First-principles data

## Li-doped CuBr (10^16 cm⁻³) grown at 100 °C with an anion share of 1
VASP (PBEsol with hybrid band edges) results
remark: a lower limit
log₁₀ of the solubility C_sol in cm⁻³: 21.50

## beryllium zeolitic imidazolate framework with chlorine in the 2-position and hydrogen in the 4,5-positions
PBE perturbation theory with r²SCAN-D4 force constants results
DC dielectric constant: 2.20